First-principles data

Formula & System & Functional & Remark & A$_{iso}$(⁶¹Ni) [MHz] \\
\hline
bixbyite yttrium oxide & Ni replacing Y (Ni$_{\mathrm{Y}}$), charge 0, spin 1/2, on the Y site with 6 O at a mean 2.28 Å, about Ci symmetry, nucleus: Ni with 4 O at 2.00 Å, part of the defect and with the most spin & DD-PBE0 on HSE06 geometries & transition-metal guests' couplings missed their lab check; much of the isotropic part may be the PAW potential's error; the orbital term is left out, and may be large & 5.92 \\
sinoite (disilicon dinitride oxide) & Ni replacing Si (Ni$_{\mathrm{Si}}$), charge -2, spin 1, about C1 symmetry, nucleus: Ni with 1 O at 1.88 Å and 3 N at 1.93 to 1.96 Å, part of the defect and with the most spin & PBEsol on HSE06 geometries & transition-metal guests' couplings missed their lab check; much of the isotropic part may be the PAW potential's error; the orbital term is left out, and may be large & 33.0 \\